r²SCAN predicts that silicon mononitride [P-3m1, #164] has a ΔHf of -0.80 eV/atom.
r²SCAN predicts that Ba2Ag6Al11 [R-3m] has a ΔHf of -0.17 eV/atom.